Computed values

Crystal, Symmetry, Theory, Remark, Result
orthorhombic O4 Ti1 V1, "Pnc2, orthorhombic", SCAN, -, net moment 0.17 μB/atom
orthorhombic Fe6 Ir1 Ni3 Ru2, "Cmmm, orthorhombic", DFT-PBE, doubtful: it includes the strain energy of another functional's geometry, energy of mixing from RuFe2Ni and IrFe2Ni in the P4/mmm structure 2.700 meV/atom